| compound | symmetry | method | magnetic moment [μB per atom] |
|---|---|---|---|
| monoclinic Ru2Cl3F5 | C2 | r2SCAN+rVV10 | 0.40 |